## baddeleyite-type hafnium oxide, substitutional Cd on the Hf site ($\mathrm{Cd_{Hf}}$), charge -1, spin 1/2, about C1 symmetry, nucleus: O with 2 Hf at 2.08 to 2.13 Å, 1 O at 2.39 Å and 1 Cd at 2.46 Å, with the most spin
DD-PBE0 on HSE06 geometries results
remark: this charge is never the stable one
isotropic ¹⁷O hyperfine coupling a: -41.0 MHz
axial ¹⁷O hyperfine coupling b (A∥ = a + 2b): -108 MHz
quadrupole coupling eQVzz/h of ¹⁷O: -12.8 MHz
net spin on the atom (in its Voronoi cell): 0.696 electrons